First-principles data

PBE+D3(BJ) gives NaGaSSe in P3m1 a formation enthalpy of -0.27 eV/atom. DFT-PBE predicts that MnAl2B6 in R-3m has a formation enthalpy of -0.11 eV/atom. vdW-DF-cx predicts that Cs2Au4CdS4 in Ibam, orthorhombic has a formation enthalpy of -0.66 eV/atom. MACE-MPA-0+D3(BJ) (machine-learned potential) predicts that InAl2As2Sb in Imm2 has a formation enthalpy of -0.22 eV/atom. DFT (LDA) predicts that SiIn in Fm-3m, cubic has a formation enthalpy of 0.36 eV/atom. DFT-PBE gives Fe4BiP in P4mm a formation enthalpy of 0.14 eV/atom. DFT-PBEsol gives TiGeO4 in F-43m, cubic a formation enthalpy of -2.37 eV/atom. DFT-PBEsol gives Au3In4 in I4/mmm, tetragonal a formation enthalpy of -0.08 eV/atom. DFT-PBEsol gives Ir4In5Ga3 in P-43m, cubic a formation enthalpy of -0.17 eV/atom. DFT-r2SCAN predicts that Sr3SiS in P3m1 has a formation enthalpy of -0.91 eV/atom. SevenNet-l3i5 (machine-learned potential) gives H3Cu2O3I in R-3m, rhombohedral a formation enthalpy of -0.64 eV/atom. DFT-PBEsol predicts that SnGe3Se3Te in P4/mmm, tetragonal has a formation enthalpy of -0.20 eV/atom. LAK gives HfTiSSe3 in P3m1, trigonal (remark: doubtful: it includes the strain energy of another functional's geometry) a formation enthalpy of -1.38 eV/atom. MACE-MPA-0 (machine-learned potential) predicts that PbHgSSe in P3m1, trigonal has a formation enthalpy of -0.24 eV/atom. DFT (LDA) gives SnGeSe2 in P4/mmm, tetragonal a formation enthalpy of -0.30 eV/atom. DFT-PBEsol gives Ta2Nb3CN4 in Cm, monoclinic a formation enthalpy of -1.16 eV/atom.